Simulation summary

According to r²SCAN, BiCdSiS$_{4}$ (No. 126) has a formation energy per atom of -0.61 eV per atom.
According to r²SCAN+rVV10, the titanium ruthenium osmium phosphide Ti$_{3}$Ru$_{2}$OsP$_{3}$ (No. 62) has a formation energy per atom of -1.06 eV per atom.
At the r²SCAN level, intermetallic Ni$_{4}$Ru$_{2}$Rh (No. 139) shows a formation energy per atom of 0.13 eV per atom.
According to r²SCAN, intermetallic Ta$_{5}$Re$_{4}$Ni (No. 83) has a formation energy per atom of -0.40 eV per atom.